1. heavily doped AlP (F-43m) with 1.56% substitution of Al by Zn ([Zn] = 3.8×10²⁰ cm⁻³), regularly spaced neutral dopants, constrained to the pristine r2SCAN cell, no SO coupling: r²SCAN (remark: the same calculation in HSE06 missed its lab check) optical effective mass of the undoped host at the same hole concentration in the rigid-band approximation 0.627 m_e, bare plasma frequency ω_p of the pristine host under rigid-band p-type doping to the same carrier density 0.914 eV
2. bulk BAs (F-43m) in which Te substitutes for 6.25% of the As (N_Te = 2.3×10²¹ cm⁻³), regularly spaced neutral dopants, constrained to the pristine r2SCAN cell, no SO coupling: TASK on r²SCAN geometries (remark: the same calculation in HSE06 missed its lab check) optical effective mass of the undoped host in the rigid-band approximation at the same electron concentration 0.388 m_e, unscreened plasmon energy of the undoped host at matched electron density in the rigid-band approximation (RBA) 2.85 eV